First-principles data

Task: estimate the r2SCAN and r2SCAN+rVV10 result for ZnIn2Te3S in P1, No. 1.
Answer: index of refraction (polarization at polar angle 51° from z, azimuth −135° from x) 2.743, index of refraction (polarization at polar angle 49° from z, azimuth 0° from x) 2.881 and index of refraction (polarization at polar angle 66° from z, azimuth 113° from x) 2.900

Q: What does r2SCAN + SOC give for electrons in AgCu2TaS4 in P-42m?
A: The thermoelectric power at 900 K and a carrier density of 1e+18 cm⁻³ is -734 uV/K, the thermoelectric power at 900 K and a carrier density of 1e+19 cm⁻³ is -536 uV/K, the thermoelectric power at 900 K and a carrier density of 1e+20 cm⁻³ is -340 uV/K and the thermoelectric power at 900 K and a carrier density of 1e+21 cm⁻³ is -157 uV/K.

Task: estimate the r2SCAN meta-GGA result for Sr2ZnGe2OS6 in P-421m.
Answer: formation enthalpy -1.5 eV/atom

Q: What does r2SCAN meta-GGA give for TbNi4Si in Cmmm, No. 65?
A: The electron-phonon coupling parameter λep is 0.27, the Σλ_ν/λ for the three lowest phonon branches (ν = 1–3) is 19 %, the superconducting transition temperature neglecting 4f magnetic moments is 0.00 K, the anisotropic-gap critical temperature with the 4f electrons treated as non-magnetic is 0.00 K, the electronic specific heat coefficient γ including electron-phonon enhancement is 11 mJ/(K² mol of formula units) and the DOS at EF summed over both spin channels is 0.58 per eV per atom.